reaction HCHO* → CH₂* + O* on Ru/Si-terminated CsCl-type RuSi(110) | r2SCAN+rVV10//rev-vdW-DF2 (remark: the same calculation in rev-vdW-DF2 missed its lab check) | activation barrier from the adsorbed reactant 0.80 eV | energy of the transition state relative to the gas-phase reactant -0.24 eV
the reaction CH3NH* → CH3* + NH* on Si-terminated TaSi2(10-12) | rev-vdW-DF2 (remark: this method missed its lab check; the surface itself rearranges) | activation barrier from the adsorbed reactant 2.16 eV
dissociation of adsorbed SiHF₃ into SiHF₂* and F* on Si-terminated C54 TiSi₂(111) | RPBE//rev-vdW-DF2 (remark: a pose with a barely broken bond is lower; a lower path, on which other bonds change too, may exist) | activation barrier from the adsorbed reactant 1.43 eV
SiHF₂(ads) → SiHF(ads) + F(ads) on NiSi(111) with mixed Ni/Si termination | optB88-vdW//rev-vdW-DF2 (remark: the same calculation in rev-vdW-DF2 missed its lab check; the saddle has no imaginary mode on a rigid slab) | activation barrier from the adsorbed reactant 0.63 eV
CH₃CH(CH₃)CH₂CH(CH₃)CH₃* dissociation to CH₃CH(CH₃)CH₂C(CH₃)CH₃* + H* at the (101̄5) surface of ruthenium | rev-vdW-DF2 (remark: this method missed its lab check) | activation barrier from the adsorbed reactant 0.58 eV | energy of the transition state relative to the gas-phase reactant -0.50 eV
splitting of chemisorbed HCHO into adsorbed CH₂ and an oxygen adatom on Si-terminated MoSi₂(112) with the tetragonal structure | optB88-vdW//rev-vdW-DF2 (remark: the same calculation in rev-vdW-DF2 missed its lab check; the surface itself rearranges) | activation barrier from the adsorbed reactant 0.83 eV | energy of the transition state relative to the gas-phase reactant -0.99 eV
reaction MoCl* → Mo* + Cl* on Mo(321) precovered with 7.2 Cl per nm², surface cell area 1.11 nm² | optB88-vdW//rev-vdW-DF2 (remark: the same calculation in rev-vdW-DF2 missed its lab check on clean surfaces' barriers; the layer rearranges into a higher form than its reference, and a lower one may exist; an adsorbed state may be short-lived; the barrier may be far too high, as the path may not begin at the reactant's lowest pose; the saddle has no imaginary mode on a rigid slab) | activation barrier from the adsorbed reactant 0.96 eV
H atom transfer from adsorbed CHCHCHCHCH to the Si-terminated NbSi₂(101̄2) surface, leaving CHCHCHCCH* | r2SCAN+rVV10//rev-vdW-DF2 (remark: the same calculation in rev-vdW-DF2 missed its lab check) | activation barrier from the adsorbed reactant 0.74 eV
NH₂N* dissociation to NHN* + H* at the (211) surface of rhodium | r2SCAN+rVV10//rev-vdW-DF2 (remark: the same calculation in rev-vdW-DF2 missed its lab check; the slab's lower magnetic state isn't used) | activation barrier from the adsorbed reactant 0.59 eV
CHCCHCHC* → CCHCHC* + CH* on the Al-terminated γ-TiAl (110) surface | r2SCAN+rVV10//rev-vdW-DF2 (remark: the same calculation in rev-vdW-DF2 missed its lab check; the slab's lower magnetic state isn't used) | activation barrier from the adsorbed reactant 0.57 eV
reaction CH3CH2CH2CH* → CH3CH2CH2C* + H* on Si-terminated ZrSi2(021) (axes c < a < b) | rev-vdW-DF2 (remark: this method missed its lab check) | activation barrier from the adsorbed reactant 0.75 eV
elementary step CH₃CH* + * → CH₃* + CH* on Ir(211) | optB88-vdW//rev-vdW-DF2 (remark: the same calculation in rev-vdW-DF2 missed its lab check) | activation barrier from the adsorbed reactant 1.02 eV